First-principles data

Calculations on AgIn(100) in C2/m (7.2 Å film) with DFT (PBE) yield a mean NN distance of 2.986 angstrom, a vertical distance between the film's topmost and bottommost nuclei of 5.453 angstrom and a shortest interatomic distance of 2.936 angstrom.

Experimentally, NbC (Fm-3m) has a mean surface energy of 2.35 J/m². Calculations on the (110) surface plane of niobium monocarbide (NbC) in F-43m (6.8 Å film) with DFT-LDA yield a specific surface energy of 2.39 J/m².

With DFT (PBEsol), we obtain for a neutral vacant yttrium site (Va$_\text{Y}$) in Y$_2$Ru$_3$Co in R-3m (24-atom cell, from the pure elements) a ΔE$_f$ of 3.66 eV.

With HSE06 hybrid DFT, we obtain for strontium magnesium fluoride (SrMgF$_4$) in Cmc2$_1$ a theoretical largest eigenvalue gap in the neighborhood of the Fermi level of 8.855 eV and a theoretical E$_{gap}$ (HOMO-LUMO) of 8.855 eV.

With r2SCAN meta-GGA, we obtain for MgSnSTe(11-20) in R3m (10.1 Å film) (remark: doubtful: it includes the strain energy of another functional's geometry) a specific surface energy of 0.31 J/m².

With DFT (PBE), we obtain for a neutral vacant nitrogen site (Va$_\text{N}$) (next to 6 Zr) in Hf$_2$Zr$_2$N$_3$ in R3m (under -0.8% of biaxial strain in the (0001) plane (on the ordered crystal's own axes), 28-atom cell) an average outward displacement of the defect's nearest neighbors of 0.034 angstrom and a maximum atomic displacement in the host lattice of 0.066 angstrom.

With LDA+SOC, we obtain for Sn$_2$Cd$_2$SSe$_3$ in Pm a density of states within about 0.4 eV of the Fermi energy of 0.150 states/eV per atom.

Calculations on a nitrogen atom occupying an oxygen lattice site (N$_\text{O}$) (next to 2 W) in RuWO$_5$ in Amm2 (under +0.75% of biaxial strain in the (100) plane (on the ordered crystal's own axes), 5% N) with r2SCAN meta-GGA yield a density of states within about 0.4 eV of the Fermi energy of 0.228 states/eV per atom.

Calculations on a chlorine atom occupying a carbon lattice site (Cl$_\text{C}$) (site 1 of 3) in Ta$_4$C$_3$ in R3m (1 in 12) with DFT (PBE) yield a density of states within about 0.4 eV of the Fermi energy of 0.387 states/eV per atom.

With optB88-vdW, we obtain for the (010) surface of Ta2AsP in Imm2 (5.0 Å film) (remark: doubtful: it includes the strain energy of another functional's geometry) a specific surface energy of 2.76 J/m².

Calculations on a neutral Ta interstitial in LaYTa2O8 in P2 (24-atom cell, from the pure elements) with MACE-MPA-0 (machine-learned potential) yield a ΔE$_f$ of 5.28 eV.

Calculations on CdHg2Zn5S8 in Pm with PBE+D3(BJ) yield a mean atomic volume of 21.4 Å3/atom.

Calculations on Br substituting for O (2-fold site) in K3NaCr2O8 in P-3m1 (12.5% Br) with DFT (PBEsol) yield a mean shortest interatomic distance from the doping site of 2.333 angstrom and a change in cell volume per atom of 14.34 %.

Calculations on a 2D sheet of Ga$_2$TeS with HSE06 hybrid DFT (remark: doubtful) yield an EA of 3.81 eV.

Calculations on Fe substituting for Cu (site 1 of 5) in Cu7Zn in P2/m (1 in 28) with r2SCAN meta-GGA (remark: doubtful: it includes the strain energy of another functional's geometry) yield a substitution energy of 0.70 eV.

Calculations on a neutral vacant molybdenum site (Va$_\text{Mo}$) in WMoTe$_4$ in P-6m2 (24-atom cell, from the pure elements) with rev-vdW-DF2 yield a ΔE$_f$ of 3.05 eV.

With PBE+D3(BJ), we obtain for a neutral Se vacancy (next to 2 Mo and 1 Nb) in Nb2WMoSe8 in Pmm2 (24-atom cell) a density of states within about 0.4 eV of the Fermi energy of 0.470 states/eV per atom.

With PBEsol+D3, we obtain for CdAlGaSe$_4$ in I-4 a formation energy from the elements of -0.69 eV atom⁻¹.

Calculations on TiVGe$_2$ in Imm2 with DFT (PBEsol) yield a cell length a of 3.173 angstrom, a unit cell dimension b of 7.943 angstrom, a c-axis length of 4.718 angstrom, a crystallographic density D$_x$ of 6.817 g/cc, a mean NN distance of 2.583 angstrom and a shortest interatomic distance of 2.562 angstrom.

With PBE+D3(BJ), we obtain for Sb$_8$Se$_5$S$_7$ in Pm a mean atomic volume of 24.7 Å3/atom.

Calculations on a (110) film of PbSe (about 13 Å thick) with DFT-LDA yield an ionization energy of 4.96 eV.

With WC, we obtain for an yttrium atom occupying a strontium lattice site (Y$_\text{Sr}$) in SrAl$_4$ in I4/mmm (1 in 5) a density of states within about 0.4 eV of the Fermi energy of 0.366 states/eV per atom.

With DFT (PBE), we obtain for In$_2$Ga$_4$As$_5$N in Cm a formation energy from the elements of -0.15 eV atom⁻¹.

Calculations on WMo(010) in Cmmm (11.2 Å film) with DFT (PBE) yield a density of states within about 0.2 eV of the Fermi energy of 0.743 states/eV per atom.

Calculations on La$_2$SeO$_6$ in C2/c with DFT (PBEsol) yield a crystallographic density D$_x$ of 5.921 g/cc, a mean NN distance of 1.975 angstrom, a cell length a of 14.46 angstrom, a unit cell dimension b of 4.357 angstrom, a c-axis length of 8.433 angstrom and a β (conventional cell) of 107.2 °.

Calculations on SnSi$_2$(100) in I-4m2 (4.1 Å film, hydrogen-capped) with DFT (PBEsol) yield an ionization energy of 4.81 eV.

Calculations on Mg$_2$CdZnO$_4$(11-20) in P3m1 (8.3 Å film) with r2SCAN meta-GGA yield an EA of 3.71 eV.

Experiment gives WN (P-6m2) a = 2.893, c = 2.826 Å (simple hexagonal, 298 K) and a density of 15.94 g/cm³ (hexagonal). Calculations on delta-tungsten mononitride with DFT (PBEsol) yield a cell length a of 2.839 angstrom, a c-axis length of 2.881 angstrom, a crystallographic density D$_x$ of 16.33 g/cc, a mean NN distance of 2.182 angstrom and a shortest interatomic distance of 2.182 angstrom.

As measured, bulk GeO2 (hexagonal, quartz type, P3121) has a band gap of 6.6 eV. With HSE06@PBE, we obtain for α-quartz germania(0001) in P3$_2$21 (19.0 Å film) a theoretical band-gap energy of 5.28 eV.

With DFT (PBEsol), we obtain for the (010) surface of InGa2Al3N6 in Cm (14.4 Å film) an EA of 3.95 eV.

Calculations on RuCoNiSi$_6$ in Imm2 with DFT-LDA (remark: doubtful: it includes the strain energy of another functional's geometry) yield a formation energy from the elements of -0.45 eV atom⁻¹.

With DFT-LDA, we obtain for a sheet of PbZnTe2 in P63mc (1 layer) a formation energy from the elements of -0.12 eV atom⁻¹.